| Compound | Case | Functional | Remark | Result |
|---|---|---|---|---|
| GaN(0001) with 75% OH and 25% H₂O on the top-layer Ga sites | C atom (in C5HF6O2, which has no bond to the surface; bonded to O and 2 C; one of 2 alike) of reacted hexafluoroacetylacetone (enol) (split into C5HF6O2 (with no bond to the surface) and H (on O)), coverage 0.95 per nm² | HSE06 ΔSCF on r2SCAN+rVV10 geometries | its lab check passed, but had no case like this; the slab has an unscreened polarization field; the surface is metastable, as it has a lower form; the slab's own field lowers the top's lines by roughly 0.2 eV against the substrate's; other products may be lower; less sure, as electrons probably drifted into a level that the hole pulls down | C 1s core-level binding energy (CLBE, from the surface's pre-adsorption vacuum level, aligned to one measured peak) 292.44 eV |
| Ge(100)-(2×1), with one OH and one H on each dimer, and every OH on the same side of the row | C atom (in C4H12NSi; bonded to 2 H, N and C; one of 2 alike) of the adsorbed product of the step O-H* + SiH2(NEt2)2 → O-SiH2(NEt2)* + HNEt2, coverage 0.78 per nm² | PBEsol ΔSCF on r2SCAN+rVV10 geometries | its lab check passed, but had no case like this; the product may have lower forms | C 1s core-level binding energy (CLBE, from the surface's pre-adsorption vacuum level, aligned to one measured peak) 290.49 eV |
| (101) surface of α-cristobalite SiO₂ with a single-silanol density of 4.9 nm⁻² | C atom (in C6H18MoN3; bonded to 3 H and N; one of 6 alike) of the adsorbed product of the step O-H* + Mo(NMe2)4 → O-Mo(NMe2)3* + HNMe2, coverage 0.61 per nm² | HSE06 ΔSCF on r2SCAN+rVV10 geometries | its lab check passed, but had no case like this; the product may have lower forms | C 1s core-level binding energy (CLBE, from the surface's pre-adsorption vacuum level, aligned to one measured peak) 291.01 eV |
| pristine ruthenium (0001) substrate | C atom (bonded to 2 H and 2 C, and to Ru of the surface) of intact adsorbed CpH, coverage 0.99 per nm² | r2SCAN ΔSCF on r2SCAN+rVV10 geometries | its lab check passed, but had no case like this | C 1s binding energy (referenced to the Fermi level, calibrated to one measured line) 284.78 eV |
| pristine tantalum (110) substrate | C atom (in C4F2; bonded to C, and to 4 Ta of the surface) of reacted hexafluorobutadiene (split into 4 × F (on Ta) and C4F2 (on Ta)), coverage 0.81 per nm² | r2SCAN ΔSCF on r2SCAN+rVV10 geometries | its lab check passed, but had no case like this; other products may be lower | C 1s binding energy (referenced to the Fermi level, calibrated to one measured line) 283.01 eV |
| hydroxylated rutile SnO2(110), with 4.7 terminal OH and 4.7 bridging OH per nm² | C atom (in C2H3O2; bonded to 3 H and C) of the adsorbed product of the step OH* + AcOH → OAc* + H2O, coverage 0.78 per nm² | r2SCAN ΔSCF on r2SCAN+rVV10 geometries | its lab check passed, but had no case like this; the product may have lower forms | C 1s core-level binding energy (CLBE, from the surface's pre-adsorption vacuum level, aligned to one measured peak) 290.26 eV |
| β-Si₃N₄(0001) (6.0 OH/nm², 6.0 NH/nm²) | C atom (in C2H5Zn; bonded to 3 H and C) of the adsorbed product of the step O-H* + ZnEt2 → O-ZnEt* + C2H6, coverage 0.67 per nm² | r2SCAN ΔSCF on r2SCAN+rVV10 geometries | its lab check passed, but had no case like this; the surface is metastable, as it has a lower form; the product may have lower forms | C 1s core-level binding energy (CLBE, from the surface's pre-adsorption vacuum level, aligned to one measured peak) 290.04 eV |
| hydroxylated hexagonal La₂O₃(0001) (10.0 OH/nm²) | C atom (in C6H17N2OZr; bonded to 2 H, N and C; one of 2 alike) of the adsorbed product of the step O-Zr(NEtMe)3* + H2O → O-Zr(NEtMe)2(OH)* + HNEtMe (earlier: Zr(NEtMe)4 binds at O-H and loses NEtMe as HNEtMe), coverage 0.83 per nm² | HSE06 ΔSCF on r2SCAN+rVV10 geometries | its lab check passed, but had no case like this; one of several forms of this termination; the surface is metastable, as it has a lower form; the product may have lower forms; a little less sure, as it converged slowly | C 1s core-level binding energy (CLBE, from the surface's pre-adsorption vacuum level, aligned to one measured peak) 289.52 eV |